First-principles data

[r2SCAN] low-density amorphous InGaZnO4 (5.24 g/cm³), In atom (bonded to 4 O and 1 H; to 6 O without the defect; 1.93 Å from the defect) at an O vacancy holding two H (charge 0; as two H on metals; the missing O was bonded to 2 In and 2 Zn; nearest metals Zn at 2.1 Å, In at 2.2 Å, Zn at 2.6 Å, In at 3.2 Å and Ga at 3.4 Å) (remark: not checked against measurements; a learned potential made the glass; includes a lasting rearrangement of the glass; with the core hole its sign may differ): initial-state In 1s core-level binding energy shift relative to the In average in the defect-free film = 0.37 eV, initial-state contribution to the In 1s binding energy shift, referenced to the same atom with no defect present = 0.26 eV